Calculated properties

| compound | symmetry | method | result |
|---|---|---|---|
| C₁₃H₁₄N₂O₅S | P-1, #2 | r2SCAN+rVV10 | Bader volume averaged over C sites 9.1 Å^3; Bader volume averaged over H sites 5.2 Å^3; Bader volume averaged over O sites 17.3 Å^3; Bader volume averaged over N sites 11.8 Å^3; Bader volume averaged over S sites 30.1 Å^3 |
| MgPd₆In₈ | R-3, #148 | r²SCAN | Bader volume averaged over Mg sites 6.2 Å^3; Bader volume averaged over Pd sites 21.1 Å^3; Bader volume averaged over In sites 20.4 Å^3 |
| InGa₃O₆ | P-1, #2 | r²SCAN | Bader volume averaged over In sites 11.3 Å^3; Bader volume averaged over Ga sites 8.2 Å^3; Bader volume averaged over O sites 13.0 Å^3 |
| TiSnBi | Fddd, #70 | r²SCAN | Bader volume averaged over Ti sites 12.7 Å^3; Bader volume averaged over Sn sites 27.6 Å^3; Bader volume averaged over Bi sites 29.2 Å^3 |
| Ag₂ZnSn | P4/mmm, #123 | r²SCAN | Bader volume averaged over Ag sites 18.6 Å^3; Bader volume averaged over Zn sites 15.2 Å^3; Bader volume averaged over Sn sites 21.5 Å^3 |
| Ca₂MgRu₂ | Immm, #71 | r²SCAN | Bader volume averaged over Ca sites 15.1 Å^3; Bader volume averaged over Mg sites 8.8 Å^3; Bader volume averaged over Ru sites 35.2 Å^3 |
| HfIr₂Si₂ | P4/nmm, #129 | r²SCAN | Bader volume averaged over Hf sites 13.9 Å^3; Bader volume averaged over Ir sites 23.1 Å^3; Bader volume averaged over Si sites 8.9 Å^3 |
| CrNi₆Ga | P4/mmm, #123 | r²SCAN | Bader volume averaged over Cr sites 9.6 Å^3; Bader volume averaged over Ni sites 11.2 Å^3; Bader volume averaged over Ga sites 11.0 Å^3 |
| SrPd₂GaAl | P4/nmm, #129 | r²SCAN | Bader volume averaged over Sr sites 18.3 Å^3; Bader volume averaged over Pd sites 27.0 Å^3; Bader volume averaged over Ga sites 17.7 Å^3; Bader volume averaged over Al sites 10.0 Å^3 |
| Lu₅Sn₃O | P6₃/mcm, #193 | r²SCAN | Bader volume averaged over Lu sites 16.1 Å^3; Bader volume averaged over Sn sites 35.6 Å^3; Bader volume averaged over O sites 13.7 Å^3 |
| ZrTaGa | P4/nmm, #129 | r²SCAN | Bader volume averaged over Zr sites 16.4 Å^3; Bader volume averaged over Ta sites 18.3 Å^3; Bader volume averaged over Ga sites 22.2 Å^3 |
| Ba₂PdPtBi₄ | Amm2, #38 | r2SCAN+rVV10 | Bader volume averaged over Ba sites 29.1 Å^3; Bader volume averaged over Pd sites 23.6 Å^3; Bader volume averaged over Pt sites 27.1 Å^3; Bader volume averaged over Bi sites 33.8 Å^3 |
| KAgSO₄ | P31c, #159 | r²SCAN | Bader volume averaged over K sites 20.6 Å^3; Bader volume averaged over Ag sites 22.3 Å^3; Bader volume averaged over S sites 3.6 Å^3; Bader volume averaged over O sites 16.2 Å^3 |
| Sr₃Ga₃Ge₂ | Cmcm, #63 | r²SCAN | Bader volume averaged over Sr sites 20.9 Å^3; Bader volume averaged over Ga sites 28.4 Å^3; Bader volume averaged over Ge sites 31.2 Å^3 |
| Pd₂RhSe₄ | P-1, #2 | r²SCAN | Bader volume averaged over Pd sites 16.9 Å^3; Bader volume averaged over Rh sites 15.7 Å^3; Bader volume averaged over Se sites 21.6 Å^3 |
| TiRuP | Pnma, #62 | r²SCAN | Bader volume averaged over Ti sites 9.7 Å^3; Bader volume averaged over Ru sites 16.1 Å^3; Bader volume averaged over P sites 15.3 Å^3 |
| RuTa₃S₈ | Imm2, #44 | r2SCAN+rVV10 | Bader volume averaged over Ru sites 13.9 Å^3; Bader volume averaged over Ta sites 12.3 Å^3; Bader volume averaged over S sites 22.0 Å^3 |
| RuIr₂ | P-3m1, #164 | r²SCAN | Bader volume averaged over Ru sites 12.9 Å^3; Bader volume averaged over Ir sites 14.5 Å^3 |
| Y5Ru4Zn | P4/mmm | r²SCAN | Bader volume averaged over Y sites 15.0 Å^3; Bader volume averaged over Ru sites 25.5 Å^3; Bader volume averaged over Zn sites 25.1 Å^3 |
| Cs₃Np₃ZrS₈ | R-3m, #166 | r2SCAN+rVV10 | Bader volume averaged over Cs sites 36.5 Å^3; Bader volume averaged over Np sites 21.2 Å^3; Bader volume averaged over Zr sites 13.0 Å^3; Bader volume averaged over S sites 32.0 Å^3 |
| ZrSnO₄ | C2/c, #15 | r²SCAN | Bader volume averaged over Zr sites 9.9 Å^3; Bader volume averaged over Sn sites 10.0 Å^3; Bader volume averaged over O sites 12.2 Å^3 |
| CoGaO₃ | R-3, #148 | r2SCAN+U | Bader volume averaged over Co sites 7.2 Å^3; Bader volume averaged over Ga sites 7.1 Å^3; Bader volume averaged over O sites 10.4 Å^3 |
| CaIr4In2Ge4 | I-42m | r²SCAN | Bader volume averaged over Ca sites 14.3 Å^3; Bader volume averaged over Ir sites 22.1 Å^3; Bader volume averaged over In sites 19.1 Å^3; Bader volume averaged over Ge sites 16.9 Å^3 |
| Pb2Ga2S5 | Pbca | r²SCAN | Bader volume averaged over Pb sites 24.9 Å^3; Bader volume averaged over Ga sites 12.3 Å^3; Bader volume averaged over S sites 27.6 Å^3 |
| Ba4TiBi4 | P-43n | r2SCAN+rVV10 | Bader volume averaged over Ba sites 32.3 Å^3; Bader volume averaged over Ti sites 13.8 Å^3; Bader volume averaged over Bi sites 58.6 Å^3 |
| RbCaRu2O8 | P-3m1 | r²SCAN | Bader volume averaged over Rb sites 26.2 Å^3; Bader volume averaged over Ca sites 12.1 Å^3; Bader volume averaged over Ru sites 12.7 Å^3; Bader volume averaged over O sites 19.4 Å^3 |
| CrNiPt2 | I4/mmm | r²SCAN | Bader volume averaged over Cr sites 9.4 Å^3; Bader volume averaged over Ni sites 10.6 Å^3; Bader volume averaged over Pt sites 17.4 Å^3 |
| La3Al3Sn2 | Cmcm | r²SCAN | Bader volume averaged over La sites 26.1 Å^3; Bader volume averaged over Al sites 22.3 Å^3; Bader volume averaged over Sn sites 38.2 Å^3 |
| InSb₂Se | P2₁/m, #11 | r2SCAN+rVV10 | Bader volume averaged over In sites 21.6 Å^3; Bader volume averaged over Sb sites 30.7 Å^3; Bader volume averaged over Se sites 31.2 Å^3 |
| CrMn₆Al₅ | Cmmm, #65 | r²SCAN | Bader volume averaged over Cr sites 13.3 Å^3; Bader volume averaged over Mn sites 15.4 Å^3; Bader volume averaged over Al sites 11.6 Å^3 |
| La2Ta2O7F2 | C2/m | r²SCAN | Bader volume averaged over La sites 17.8 Å^3; Bader volume averaged over Ta sites 9.2 Å^3; Bader volume averaged over O sites 14.4 Å^3; Bader volume averaged over F sites 15.5 Å^3 |
| Ag2ScF5 | Pnma | r²SCAN | Bader volume averaged over Ag sites 17.5 Å^3; Bader volume averaged over Sc sites 8.1 Å^3; Bader volume averaged over F sites 12.2 Å^3 |